| Compound | System | Method | Remark | Result |
|---|---|---|---|---|
| RbGaF<sub>4</sub> | film with its surfaces parallel to the (100) planes, about 7 Å thick (on the ordered crystal's own axes), with H for the outermost F | LDA | doubtful | thickness between the outermost atoms 7.056 Å; distance from a substituted site to the nearest host atom in the film 1.526 Å |
| zinc indium sulfide (ZnIn<sub>2</sub>S<sub>4</sub>) | point defect Vac<sub>Zn</sub><sup>0</sup> in a sheet, 28-atom cell | LDA | - | thickness between the outermost atoms 9.334 Å; mean outward relaxation of the nearest neighbours around the defect 0.055 Å; maximum host-atom displacement Δr<sub>max</sub> 0.103 Å |
| YCBr | N substituting for C in a sheet, 25% N | PBE | - | thickness between the outermost atoms 6.657 Å; mean separation between the doped site and its nearest neighbour (NN) 1.345 Å; areal strain based on area per atom 0.207 % |
| NbSSe | point defect Bi<sub>Nb</sub> in a sheet, 8.33% Bi | PBEsol | - | thickness between the outermost atoms 3.365 Å; average distance from the dopant site to its 6 nearest neighbors 2.796 Å; areal strain based on area per atom 2.716 % |